DFT-PBEsol run on hydroxylated α-cristobalite SiO2(101) (single silanols, 4.9 OH/nm²), band of the antisymmetric N-C stretch of CH3 bonded to N (mixed with the rock of CH3 bonded to N; 2 modes per cell) at the reacting site after the step O-SiMe3* + Sn(NMe2)4 → O-Sn(NMe2)3* + SiMe3(NMe2) (earlier: SiMe3(NMe2) binds at O-H and loses NMe2 as HNMe2), computational cell 1.6 nm² in area (remark: the product may have lower forms) finished: mean bond length ⟨r⟩ of the stretching bonds = 1.455 angstrom